{"formula": "Mg₄Ta₂O₉", "sg": "P3c1, trigonal", "xc": "MACE-MPA-0 (machine-learned potential)", "isotropic shear modulus μ (Hill approximation) [GPa]": 81.05, "E_Hill [GPa]": 206.7, "energy per atom referenced to the P3̄c1-ordered phase with 50% unlike pairs [meV per atom]": 24.25, "Poisson's ratio ν_H in the Hill approximation": 0.275, "longitudinal sound velocity v_l (polycrystalline) [km s⁻¹]": 6.620, "v_t (polycrystal) [km s⁻¹]": 3.687}